First-principles data

1. (Mg, Ta) co-doped layered hexagonal AlN with 16.7% Mg and 8.33% Ta on the cation sites, layers held flat, wz (0001) in-plane lattice, ε$_∥$ = -2%, 1 SQS, Al$_{36}$Mg$_8$Ta$_4$N$_{48}$: HSE06 on r2SCAN+rVV10 geometries (remark: this method missed its lab check) theoretical band gap (counting any defect levels) 1.50 eV